{"formula": "Co6NiPd", "sg": "Pmm2", "case": "superlattice with 1/1 periodicity", "xc": "SevenNet-l3i5 (machine-learned potential)", "Hill-averaged shear modulus G_H [GPa]": 74.13, "Young's modulus (Voigt–Reuss–Hill average) [GPa]": 196.4, "Hill-averaged Poisson ratio": 0.325, "longitudinal sound speed in the polycrystalline material [km/s]": 5.526, "polycrystalline shear wave velocity [km/s]": 2.816, "elastic-constant Debye temperature T_D [K]": 416.0}
{"formula": "ordered ZnTe0.25Se0.25S0.5", "sg": "Pm", "case": "superlattice with 2/2 periodicity", "xc": "SevenNet-l3i5 (machine-learned potential)", "Hill-averaged shear modulus G_H [GPa]": 20.54, "Young's modulus (Voigt–Reuss–Hill average) [GPa]": 55.05, "Hill-averaged Poisson ratio": 0.340, "longitudinal sound speed in the polycrystalline material [km/s]": 4.236, "polycrystalline shear wave velocity [km/s]": 2.086, "elastic-constant Debye temperature T_D [K]": 243.8}
{"formula": "As4CGe2O2Si", "sg": "P1", "case": "superlattice with 1/1 periodicity", "xc": "MACE-MPA-0 (machine-learned potential)", "Hill-averaged shear modulus G_H [GPa]": 17.74, "Young's modulus (Voigt–Reuss–Hill average) [GPa]": 44.80, "highest Γ-point phonon frequency of the simulation cell [cm-1]": 982.6, "Hill-averaged Poisson ratio": 0.263, "longitudinal sound speed in the polycrystalline material [km/s]": 3.579, "polycrystalline shear wave velocity [km/s]": 2.030}
{"formula": "NiPd2PtSi4", "sg": "P-1", "case": "superlattice with 2/2 periodicity", "xc": "MACE-MPA-0 (machine-learned potential)", "Hill-averaged shear modulus G_H [GPa]": 63.81, "Young's modulus (Voigt–Reuss–Hill average) [GPa]": 168.8}
{"formula": "CoGe4Ni", "sg": "R-3m", "xc": "MACE-MPA-0 (machine-learned potential)", "Hill-averaged shear modulus G_H [GPa]": 40.85, "Young's modulus (Voigt–Reuss–Hill average) [GPa]": 110.4, "second-order elastic constant C11 [GPa]": 175.2, "second-order elastic constant C12 [GPa]": 96.80, "second-order elastic constant C13 [GPa]": 98.17, "second-order elastic constant C33 [GPa]": 179.4}
{"formula": "Cs2SnGeI4Br2", "sg": "Pmmm", "case": "1 + 1 superlattice", "xc": "PET-OMat-S (machine-learned potential)", "Hill-averaged shear modulus G_H [GPa]": 4.75, "Young's modulus (Voigt–Reuss–Hill average) [GPa]": 12.89}
{"formula": "In2Al2SbAs2P", "sg": "Pmm2", "case": "1 + 1 superlattice", "xc": "GGA-PBE", "Hill-averaged shear modulus G_H [GPa]": 30.66, "Young's modulus (Voigt–Reuss–Hill average) [GPa]": 77.71}
{"formula": "ordered Hf0.25Zr0.25Ti0.5Si0.5Ge0.5", "sg": "Pm", "case": "superlattice with 1/1 periodicity", "xc": "PET-MAD-S 1.6 (machine-learned potential)", "Hill-averaged shear modulus G_H [GPa]": 79.69, "Young's modulus (Voigt–Reuss–Hill average) [GPa]": 197.5, "highest Γ-point phonon frequency of the simulation cell [cm-1]": 413.2, "Hill-averaged Poisson ratio": 0.239, "longitudinal sound speed in the polycrystalline material [km/s]": 5.741, "polycrystalline shear wave velocity [km/s]": 3.361}
{"formula": "In4AlGaAs4Sb2", "sg": "P3m1", "case": "1 + 1 superlattice", "xc": "PET-MAD-S 1.6 (machine-learned potential)", "Hill-averaged shear modulus G_H [GPa]": 25.63, "Young's modulus (Voigt–Reuss–Hill average) [GPa]": 66.22, "second-order elastic constant C11 [GPa]": 93.01, "second-order elastic constant C12 [GPa]": 36.11, "second-order elastic constant C13 [GPa]": 29.65, "second-order elastic constant C33 [GPa]": 100.3}
{"formula": "PdPtSe2Te2", "sg": "P2", "case": "superlattice with 2/2 periodicity", "xc": "PET-MAD-S 1.6 (machine-learned potential)", "Hill-averaged shear modulus G_H [GPa]": 22.54, "Young's modulus (Voigt–Reuss–Hill average) [GPa]": 55.75}
{"formula": "Ni2SbAs", "sg": "P-6m2", "xc": "PET-OMat-S (machine-learned potential)", "Hill-averaged shear modulus G_H [GPa]": 37.25, "Young's modulus (Voigt–Reuss–Hill average) [GPa]": 101.0, "second-order elastic constant C11 [GPa]": 158.5, "second-order elastic constant C12 [GPa]": 89.16, "second-order elastic constant C13 [GPa]": 94.99, "second-order elastic constant C33 [GPa]": 173.9}
{"formula": "MnFeW2Si4", "sg": "Pmc21", "case": "2 + 2 superlattice", "xc": "MACE-MPA-0 (machine-learned potential)", "Hill-averaged shear modulus G_H [GPa]": 66.24, "Young's modulus (Voigt–Reuss–Hill average) [GPa]": 174.0}